Simulation summary

ferroelectric orthorhombic HfO2, Mg_Hf-H_i associate by HSE06 hybrid DFT (remark: the host may rearrange around Mg_Hf(0)) → binding energy of the complex (isolated defects minus complex) for neutral pair from neutral constituents 4.99 eV